Simulation summary

Formula  System  Method  Remark  Energy of mixing from Hf4PtS8Se2 and Hf4PtS8Te2 as such sheets [meV/atom]
Hf4 Pt1 S8 Se1 Te1  2D form  GGA-PBE  doubtful: the cell and its end members may not have kept one structure  1.910